Computed values

## ZnIr2Sn2 (P-3m1)
r2SCAN+rVV10 results
mean atomic volume: 17.9 A^3/atom

## AgCu6In (P-6m2), neutral H interstitial, 24-atom cell, from the pure elements
MACE-MPA-0 (machine-learned potential) results
E_form: 0.19 eV